Task: estimate the DFT-r2SCAN result for LaY5Ag6 (space group Cmmm).
Answer: nearest-neighbour bond length d(Y–Ag) 3.09 Å and nearest-neighbour bond length d(La–Ag) 3.22 Å

Q: What does DFT-r2SCAN give for Ni7GaAs2Te2 (space group I4/mmm)?
A: The nearest-neighbour bond length d(Ni–As) is 2.30 Å, the nearest-neighbour bond length d(Ni–Ga) is 2.50 Å, the Ni–Ni nearest-neighbor distance is 2.50 Å and the nearest-neighbour bond length d(Ni–Te) is 2.57 Å.